Calculated properties

- BeCu2GeS4 [I-4], gap: HSE06, wavelength: 589, thickness: 500: r²SCAN with independent particles and HSE06's gap, where absorption reaches 1 per μm (remark: by direct transitions alone, 0.24 eV above the indirect gap) photon energy at α = 1 × 10⁴ cm⁻¹ 2.59 eV
- Mo2Bi3SbO12 [P1], temperature: 900, doping: 19: r²SCAN with spin-orbit coupling conductivity mass of electrons (n = 10¹⁹ cm⁻³, T = 900 K) 2.41 m_0, n-type PF_max (900 K, τ = 10 fs) 19.5 μW/(cm K²), best-axis power factor S²σ at optimal electron doping at 900 K for a relaxation time of 10 fs 51.5 μW/(cm K²), transport effective mass at a hole density of 10¹⁹ cm⁻³ and 900 K 8.45 m_0, power factor S²σ at optimal hole doping at 900 K for a relaxation time of 10 fs 6.8 μW/(cm K²), peak thermoelectric power factor (PF) for holes along the most favourable axis at 900 K with a constant relaxation time of 10 fs 15.7 μW/(cm K²)
- Co2Ba3O9 [R-3c]: HSE06 calculated E_g^dir 1.83 eV, calculated SOC-corrected band gap 1.83 eV
- MnZnO3 [R-3]: r²SCAN+rVV10 enthalpy of formation -1.95 eV/atom